Q: What does DFT (r2SCAN) give for TaVC2 (space group P-3m1)?
A: The ⟨ρλ⟩ (orientational average) is 10.44 10⁻¹⁶ Ω m², the in-plane ρλ product is 12.83 10⁻¹⁶ Ω m², the bulk resistivity × MFP, c direction is 7.599 10⁻¹⁶ Ω m², the Voigt-Reuss-Hill Poisson ratio ν$_{VRH}$ is 0.241, the longitudinal wave speed c$_L$ in a polycrystal is 7.348 km/s and the S-wave velocity of the polycrystalline material is 4.295 km/s.

Task: estimate the DFT-PBEsol result for WTaCSi (space group P3m1).
Answer: ⟨ρλ⟩ (orientational average) 11.80 10⁻¹⁶ Ω m², in-plane ρλ product 11.96 10⁻¹⁶ Ω m², bulk resistivity × MFP, c direction 11.50 10⁻¹⁶ Ω m², Voigt-Reuss-Hill Poisson ratio ν$_{VRH}$ 0.303, longitudinal wave speed c$_L$ in a polycrystal 5.713 km/s and S-wave velocity of the polycrystalline material 3.036 km/s

Q: What does DFT (r2SCAN) give for Al$_3$Ag (space group P4/mmm)?
A: The ⟨ρλ⟩ (orientational average) is 7.669 10⁻¹⁶ Ω m², the in-plane ρλ product is 6.674 10⁻¹⁶ Ω m², the bulk resistivity × MFP, c direction is 10.92 10⁻¹⁶ Ω m², the Voigt-Reuss-Hill Poisson ratio ν$_{VRH}$ is 0.291, the longitudinal wave speed c$_L$ in a polycrystal is 5.779 km/s and the S-wave velocity of the polycrystalline material is 3.137 km/s.

Q: What does DFT-PBEsol give for MoSi2-type AlAu$_2$ (space group I4/mmm)?
A: The ⟨ρλ⟩ (orientational average) is 11.16 10⁻¹⁶ Ω m², the in-plane ρλ product is 10.02 10⁻¹⁶ Ω m², the bulk resistivity × MFP, c direction is 14.46 10⁻¹⁶ Ω m² and the Voigt-Reuss-Hill Poisson ratio ν$_{VRH}$ is 0.408.

Q: What does DFT-PBEsol give for Al$_2$PAs (space group R$\bar{3}$m)?
A: The ⟨ρλ⟩ (orientational average) is 14.05 10⁻¹⁶ Ω m², the in-plane ρλ product is 13.13 10⁻¹⁶ Ω m², the bulk resistivity × MFP, c direction is 16.35 10⁻¹⁶ Ω m², the Voigt-Reuss-Hill Poisson ratio ν$_{VRH}$ is 0.287, the longitudinal wave speed c$_L$ in a polycrystal is 6.466 km/s and the S-wave velocity of the polycrystalline material is 3.537 km/s.

Task: estimate the DFT-PBEsol result for TaRhCoAl (space group P4mm).
Answer: ⟨ρλ⟩ (orientational average) 9.037 10⁻¹⁶ Ω m², in-plane ρλ product 8.952 10⁻¹⁶ Ω m², bulk resistivity × MFP, c direction 9.210 10⁻¹⁶ Ω m², Voigt-Reuss-Hill Poisson ratio ν$_{VRH}$ 0.300, longitudinal wave speed c$_L$ in a polycrystal 5.644 km/s and S-wave velocity of the polycrystalline material 3.018 km/s

Q: What does DFT-PBEsol give for α-MoB$_2$ (space group P6/mmm) (lattice parameters set to NbB$_2$ values)?
A: The ⟨ρλ⟩ (orientational average) is 5.288 10⁻¹⁶ Ω m², the in-plane ρλ product is 5.847 10⁻¹⁶ Ω m², the bulk resistivity × MFP, c direction is 4.440 10⁻¹⁶ Ω m², the Voigt-Reuss-Hill Poisson ratio ν$_{VRH}$ is 0.276, the longitudinal wave speed c$_L$ in a polycrystal is 7.812 km/s and the S-wave velocity of the polycrystalline material is 4.348 km/s.

Q: What does DFT-PBEsol give for VNbCN (space group P3m1)?
A: The ⟨ρλ⟩ (orientational average) is 9.798 10⁻¹⁶ Ω m², the in-plane ρλ product is 9.916 10⁻¹⁶ Ω m², the bulk resistivity × MFP, c direction is 9.570 10⁻¹⁶ Ω m², the Voigt-Reuss-Hill Poisson ratio ν$_{VRH}$ is 0.292, the longitudinal wave speed c$_L$ in a polycrystal is 8.493 km/s and the S-wave velocity of the polycrystalline material is 4.599 km/s.

Task: estimate the DFT-PBEsol result for PtCu$_2$Al (space group P$\bar{3}$m1).
Answer: ⟨ρλ⟩ (orientational average) 8.883 10⁻¹⁶ Ω m², in-plane ρλ product 7.105 10⁻¹⁶ Ω m², bulk resistivity × MFP, c direction 17.78 10⁻¹⁶ Ω m², Voigt-Reuss-Hill Poisson ratio ν$_{VRH}$ 0.324, longitudinal wave speed c$_L$ in a polycrystal 4.936 km/s and S-wave velocity of the polycrystalline material 2.520 km/s

Q: What does DFT (r2SCAN) give for HfNbSi$_2$ (space group R$\bar{3}$m)?
A: The ⟨ρλ⟩ (orientational average) is 13.66 10⁻¹⁶ Ω m², the in-plane ρλ product is 12.60 10⁻¹⁶ Ω m², the bulk resistivity × MFP, c direction is 16.44 10⁻¹⁶ Ω m², the Voigt-Reuss-Hill Poisson ratio ν$_{VRH}$ is 0.306, the longitudinal wave speed c$_L$ in a polycrystal is 5.378 km/s and the S-wave velocity of the polycrystalline material is 2.844 km/s.

Task: estimate the DFT (r2SCAN) result for hcp Y (space group P6$_3$/mmc).
Answer: ⟨ρλ⟩ (orientational average) 10.82 10⁻¹⁶ Ω m², in-plane ρλ product 16.56 10⁻¹⁶ Ω m², bulk resistivity × MFP, c direction 6.389 10⁻¹⁶ Ω m², Voigt-Reuss-Hill Poisson ratio ν$_{VRH}$ 0.243, longitudinal wave speed c$_L$ in a polycrystal 4.098 km/s and S-wave velocity of the polycrystalline material 2.388 km/s
As measured, Y (P63/mmc) has a Poisson's ratio of 0.27 (α), a longitudinal speed of sound of 4280 m/s (α) and a transverse speed of sound of 2.4 km/s.

Task: estimate the DFT-PBEsol result for ZrWC (space group P3m1).
Answer: ⟨ρλ⟩ (orientational average) 31.45 10⁻¹⁶ Ω m², in-plane ρλ product 31.52 10⁻¹⁶ Ω m², bulk resistivity × MFP, c direction 31.29 10⁻¹⁶ Ω m², Voigt-Reuss-Hill Poisson ratio ν$_{VRH}$ 0.366, longitudinal wave speed c$_L$ in a polycrystal 5.342 km/s and S-wave velocity of the polycrystalline material 2.453 km/s

Q: What does DFT-PBEsol give for NbCo$_2$Al (space group P4/mmm)?
A: The ⟨ρλ⟩ (orientational average) is 8.151 10⁻¹⁶ Ω m², the in-plane ρλ product is 8.040 10⁻¹⁶ Ω m², the bulk resistivity × MFP, c direction is 8.383 10⁻¹⁶ Ω m², the Voigt-Reuss-Hill Poisson ratio ν$_{VRH}$ is 0.295, the longitudinal wave speed c$_L$ in a polycrystal is 6.577 km/s and the S-wave velocity of the polycrystalline material is 3.545 km/s.

Task: estimate the DFT-PBEsol result for VMoC (space group P3m1).
Answer: ⟨ρλ⟩ (orientational average) 9.541 10⁻¹⁶ Ω m², in-plane ρλ product 10.48 10⁻¹⁶ Ω m², bulk resistivity × MFP, c direction 8.093 10⁻¹⁶ Ω m², Voigt-Reuss-Hill Poisson ratio ν$_{VRH}$ 0.253, longitudinal wave speed c$_L$ in a polycrystal 7.793 km/s and S-wave velocity of the polycrystalline material 4.480 km/s

Task: estimate the DFT-PBEsol result for WSiC2 (space group R3m).
Answer: ⟨ρλ⟩ (orientational average) 15.49 10⁻¹⁶ Ω m², in-plane ρλ product 13.21 10⁻¹⁶ Ω m², bulk resistivity × MFP, c direction 23.66 10⁻¹⁶ Ω m², Voigt-Reuss-Hill Poisson ratio ν$_{VRH}$ 0.289, longitudinal wave speed c$_L$ in a polycrystal 6.740 km/s and S-wave velocity of the polycrystalline material 3.674 km/s

Task: estimate the DFT-PBEsol result for TaWGe (space group P3m1).
Answer: ⟨ρλ⟩ (orientational average) 13.36 10⁻¹⁶ Ω m², in-plane ρλ product 13.82 10⁻¹⁶ Ω m², bulk resistivity × MFP, c direction 12.53 10⁻¹⁶ Ω m², Voigt-Reuss-Hill Poisson ratio ν$_{VRH}$ 0.339, longitudinal wave speed c$_L$ in a polycrystal 4.318 km/s and S-wave velocity of the polycrystalline material 2.131 km/s

Q: What does DFT-PBEsol give for HfWC (space group P3m1)?
A: The ⟨ρλ⟩ (orientational average) is 50.26 10⁻¹⁶ Ω m², the in-plane ρλ product is 52.69 10⁻¹⁶ Ω m², the bulk resistivity × MFP, c direction is 46.01 10⁻¹⁶ Ω m², the Voigt-Reuss-Hill Poisson ratio ν$_{VRH}$ is 0.299, the longitudinal wave speed c$_L$ in a polycrystal is 5.167 km/s and the S-wave velocity of the polycrystalline material is 2.765 km/s.

Task: estimate the DFT-PBEsol result for WVC$_2$ (space group P$\bar{3}$m1).
Answer: ⟨ρλ⟩ (orientational average) 7.845 10⁻¹⁶ Ω m², in-plane ρλ product 7.965 10⁻¹⁶ Ω m², bulk resistivity × MFP, c direction 7.615 10⁻¹⁶ Ω m², Voigt-Reuss-Hill Poisson ratio ν$_{VRH}$ 0.235, longitudinal wave speed c$_L$ in a polycrystal 7.643 km/s and S-wave velocity of the polycrystalline material 4.496 km/s

Q: What does DFT-PBEsol give for TiAgAl (space group I4mm)?
A: The ⟨ρλ⟩ (orientational average) is 15.72 10⁻¹⁶ Ω m², the in-plane ρλ product is 14.42 10⁻¹⁶ Ω m², the bulk resistivity × MFP, c direction is 19.21 10⁻¹⁶ Ω m², the Voigt-Reuss-Hill Poisson ratio ν$_{VRH}$ is 0.282, the longitudinal wave speed c$_L$ in a polycrystal is 5.693 km/s and the S-wave velocity of the polycrystalline material is 3.137 km/s.

Q: What does DFT (r2SCAN) give for NbMoN (space group P3m1)?
A: The ⟨ρλ⟩ (orientational average) is 6.751 10⁻¹⁶ Ω m², the in-plane ρλ product is 7.232 10⁻¹⁶ Ω m², the bulk resistivity × MFP, c direction is 5.958 10⁻¹⁶ Ω m², the Voigt-Reuss-Hill Poisson ratio ν$_{VRH}$ is 0.354, the longitudinal wave speed c$_L$ in a polycrystal is 6.557 km/s and the S-wave velocity of the polycrystalline material is 3.113 km/s.

Task: estimate the DFT (r2SCAN) result for HfMoN (space group P3m1).
Answer: ⟨ρλ⟩ (orientational average) 14.17 10⁻¹⁶ Ω m², in-plane ρλ product 14.12 10⁻¹⁶ Ω m², bulk resistivity × MFP, c direction 14.26 10⁻¹⁶ Ω m², Voigt-Reuss-Hill Poisson ratio ν$_{VRH}$ 0.273, longitudinal wave speed c$_L$ in a polycrystal 5.903 km/s and S-wave velocity of the polycrystalline material 3.299 km/s

Task: estimate the DFT-PBEsol result for InCu$_2$Sn (space group P$\bar{6}$m2).
Answer: ⟨ρλ⟩ (orientational average) 9.387 10⁻¹⁶ Ω m², in-plane ρλ product 8.650 10⁻¹⁶ Ω m², bulk resistivity × MFP, c direction 11.32 10⁻¹⁶ Ω m², Voigt-Reuss-Hill Poisson ratio ν$_{VRH}$ 0.338, longitudinal wave speed c$_L$ in a polycrystal 4.073 km/s and S-wave velocity of the polycrystalline material 2.015 km/s

Task: estimate the DFT-PBEsol result for TiInN$_2$ (space group P4/mmm) (1:1 superlattice).
Answer: ⟨ρλ⟩ (orientational average) 10.72 10⁻¹⁶ Ω m², in-plane ρλ product 9.798 10⁻¹⁶ Ω m², bulk resistivity × MFP, c direction 13.21 10⁻¹⁶ Ω m², Voigt-Reuss-Hill Poisson ratio ν$_{VRH}$ 0.288, longitudinal wave speed c$_L$ in a polycrystal 7.075 km/s and S-wave velocity of the polycrystalline material 3.859 km/s

Q: What does DFT-PBEsol give for NbMoCN (space group P3m1)?
A: The ⟨ρλ⟩ (orientational average) is 20.76 10⁻¹⁶ Ω m², the in-plane ρλ product is 20.33 10⁻¹⁶ Ω m², the bulk resistivity × MFP, c direction is 21.69 10⁻¹⁶ Ω m², the Voigt-Reuss-Hill Poisson ratio ν$_{VRH}$ is 0.244, the longitudinal wave speed c$_L$ in a polycrystal is 8.545 km/s and the S-wave velocity of the polycrystalline material is 4.971 km/s.